Simulation summary

Q: What does HSE give for the CuIn5 (100) surface [#140] (thickness t = 7.0 Å) (remark: doubtful: it includes the strain energy of another functional's geometry)?
A: The surface energy is 0.50 J/m².

Q: What does HSE give for the (100) surface of YTaN2O [Pnma] (8.5 Å film)?
A: The surface energy is 1.71 J/m².

Q: What does MACE-MPA-0 (machine-learned potential) give for the CuRh5 (010) surface [#12] (thickness t = 7.5 Å)?
A: The surface energy is 2.18 J/m².

Task: estimate the PET-OMat-S (machine-learned potential) result for the (100) surface of SrGaAlSe4 [P4/nbm] (15.3 Å film).
Answer: surface energy 0.17 J/m²

Task: estimate the DFT-LDA result for the In2NZr4 (001) surface [#141] (thickness t = 13.8 Å) (remark: doubtful: it includes the strain energy of another functional's geometry).
Answer: surface energy 1.30 J/m²

Task: estimate the MACE-MPA-0 (machine-learned potential) result for the FeRhTaZn (110) surface [#216] (thickness t = 4.2 Å).
Answer: surface energy 2.00 J/m²

Task: estimate the DFT-LDA result for the Nb3Sn2V4 (11-20) surface [#164] (thickness t = 9.0 Å) (remark: doubtful: it includes the strain energy of another functional's geometry).
Answer: surface energy 2.32 J/m²

Task: estimate the HSE03 result for the C2Ta3 (10-11) surface [#167] (thickness t = 9.0 Å) (remark: doubtful: it includes the strain energy of another functional's geometry).
Answer: surface energy 3.52 J/m²